First-principles data

## tetragonal CrIr₂Ni₉ (P4/mmm)
DFT (PBEsol) results
bulk modulus: 253 GPa

## tetragonal Lu₂NbVO₈ (I4̄m2)
MACE-MPA-0 (machine-learned potential) results
bulk modulus: 145 GPa

## 4H-elemental silicon
PET-OMat-S (machine-learned potential) results
bulk modulus: 90 GPa
expt.: Si (diamond, Fd-3m): bulk modulus = 98.8 GPa

## trigonal FeNi₂ (P3̄m1)
MACE-MPA-0 (machine-learned potential) results
bulk modulus: 182 GPa

## monoclinic CoNi₂Ge₄ (C2/m)
MACE-MPA-0 (machine-learned potential) results
bulk modulus: 111 GPa

## trigonal SrCa₃Au₄ (P3m1)
r2SCAN meta-GGA results
bulk modulus: 32 GPa

## tetragonal Co₄CdIn₃ (P4/mmm)
DFT (PBEsol) results
bulk modulus: 152 GPa

## hexagonal TiIrGe (P6̄m2)
r2SCAN meta-GGA results
bulk modulus: 209 GPa

## trigonal HfWCN (P3m1)
MACE-MPA-0 (machine-learned potential) results
bulk modulus: 255 GPa

## trigonal Hf₃NiCo₂ (P3̄m1)
PET-OMat-S (machine-learned potential) results
bulk modulus: 150 GPa

## CdCl2-type magnesium dichloride
optB88-vdW results
bulk modulus: 25 GPa

## tetragonal Ni₅Sn₂ (P4/mmm), in the unit cell of Pt₅Sn₂
HSE06 hybrid DFT results
bulk modulus: 31 GPa

## tetragonal MnCo₂Tl₃ (P4/mmm)
DFT (PBEsol) results
bulk modulus: 93 GPa

## RbKP6 (P4/mcc)
PET-MAD-S 1.6 (machine-learned potential) results
bulk modulus: 9 GPa

## orthorhombic Sc₃RhCo₂Ge₃ (Amm2)
SevenNet-l3i5 (machine-learned potential) results
bulk modulus: 133 GPa

## tetragonal CrAg₇ (I4/mmm)
SevenNet-0 (machine-learned potential) results
remark: not the ground state
bulk modulus: 89 GPa

## Zr3Ta3In2 (I4mm), on the lattice of Ta3Nb3In2
r2SCAN meta-GGA results
bulk modulus: 180 GPa

## Al5PtPd2 (I4/mmm), on the lattice of Al5PtNi2
PET-OMat-S (machine-learned potential) results
bulk modulus: 218 GPa

## FeAg12In3 (P4/mmm)
MACE-MPA-0 (machine-learned potential) results
bulk modulus: 76 GPa

## orthorhombic Ta₂SiGe (Pmc2₁)
PET-OMat-S (machine-learned potential) results
bulk modulus: 186 GPa

## tetragonal HfZrSn₂As₂ (I4̄m2)
SevenNet-l3i5 (machine-learned potential) results
bulk modulus: 111 GPa

## trigonal HfTi₂S₆ (P3̄1m)
rev-vdW-DF2 results
bulk modulus: 41 GPa

## cubic NbMo (Pm3̄m)
HSE12s results
bulk modulus: 240 GPa

## Ga2CuAgO4 (P-6m2)
DFT (PBEsol) results
bulk modulus: 161 GPa

## MgScZr (I4mm)
MACE-MPA-0 (machine-learned potential) results
bulk modulus: 60 GPa

## hexagonal Nb₂VC (P6₃/mmc)
SevenNet-l3i5 (machine-learned potential) results
bulk modulus: 173 GPa

## monoclinic TaCo₂B (P2₁/c)
MACE-MPA-0 (machine-learned potential) results
bulk modulus: 287 GPa

## tetragonal MgSc₂CSn (P4/mmm)
BLYP results
bulk modulus: 86 GPa

## rhombohedral Sc₄RhAu₂Ga (R3̄m)
MACE-MPA-0 (machine-learned potential) results
bulk modulus: 86 GPa

## triclinic HgGa₂S₂Se₂ (P1)
r2SCAN meta-GGA results
bulk modulus: 41 GPa

## rhombohedral Sc₂InS (R3̄m)
HSE06 hybrid DFT results
bulk modulus: 82 GPa

## rhombohedral Cd₅Be₂Se₂Te₅ (R3m)
SevenNet-l3i5+D3(BJ) (machine-learned potential) results
bulk modulus: 44 GPa